Simulation summary

clean Ru(0001) surface, C atom (bonded to 3 H and N; one of 8 alike) of intact adsorbed Ta(NMe2)5, adsorbed at an areal density of 0.99/nm²; r2SCAN ΔSCF on r2SCAN+rVV10 geometries (remark: not checked against measurements; at best metastable, as a reacted form is lower); core-level C 1s binding-energy shift (relative to C bonded to 3 H and N in gaseous Ta(NMe2)5, after adding the adsorbate-free surface's work function): -0.17 eV